DFT results

Compound, Space group, Case, Functional, Shortest P···P pair distance d_min [Å]
Y2Pd6PS7, "I222, No. 23", intermediate pair, r2SCAN, 4.691